According to r2SCAN+rVV10, the (010) surface of Sr3BiP (Pnma) (ending in half a plane of SrBi over Sr, from the bulk band edges) has a valence band maximum below the vacuum level of 3.80 eV.
At the r2SCAN+U level, the (100) face of NiSeO3 (Pnma) (outermost layer 2 O, subsurface O, from the bulk band edges) shows a valence band maximum below the vacuum level of 7.74 eV.
According to r2SCAN, the (100) face of potassium zinc hydride K3ZnH5 (I4/mcm) (outermost layer K, subsurface 2 H, from the bulk band edges) has a valence band maximum below the vacuum level of 3.86 eV.
At the HSE06 level, the (010) face of monoclinic MoY2O6 (outermost layer 2 O, subsurface 2 O, 2 O and Y, from the bulk band edges) shows a valence band maximum below the vacuum level of 7.84 eV.
At the HSE06 level, the (11-20) face of ErO3H3 (P6_3/m) (outermost layer 2 H, subsurface O and O, from the bulk band edges) (remark: 4f levels left out) shows a valence band maximum below the vacuum level of 6.55 eV.
According to r2SCAN, the (110) face of InCuSeS (Cc) (outermost layer Se, subsurface In, from the bulk band edges) has a valence band maximum below the vacuum level of 5.10 eV.
At the HSE06 level, the (010) face of Sr2CoP2O8 (P2_1/c) (outermost layer Sr, subsurface O, from the bulk band edges) shows a valence band maximum below the vacuum level of 5.93 eV.
According to HSE06, the (10-12) surface of CaCuAs (P63/mmc) (ending in CuAs over 2 Ca, from the bulk band edges) has a valence band maximum below the vacuum level of 3.27 eV.